With r2SCAN+rVV10, we obtain for Ru(acac)3 adsorbed on Ru(0001), with a full layer of H in fcc hollows (coverage 0.63 per nm², intact) a shortest nonbonded distance from adsorbate H to surface Ru of 3.06 Å, a largest change in Ru-O bond length on adsorption of -0.026 Å, a largest change in C-O bond length on adsorption of 0.017 Å and a largest change in C-C bond length on adsorption of 0.013 Å.